Simulation summary

GdSbI₆ (space group R3) was studied in r²SCAN+rVV10 (remark: the magnetic order is undecided), where its largest atom-resolved magnetic moment equals 7.01 μB, its saturation magnetization equals 0.24 T and its energy by which FM order is favored over the best competing order equals 0.0 meV per magnetic atom.